| Compound | Symmetry | Theory | Result |
|---|---|---|---|
| Sc5ZnSn3 | P63/mcm | r2SCAN | average interband contribution to Im(ε) in the 800–2500 nm range 27 |
| Ga2MnS4 | P-42m | r2SCAN | total magnetic moment per atom 0.00 μ_B/atom |
| GdLaPI2 | P3m1 | r2SCAN+rVV10 | DOS(E_F) (with SOC) 0.30 per eV per atom |
| Ta2AgO6 | P4/mmm | HSE06 | computed electronic band gap 0.00 eV |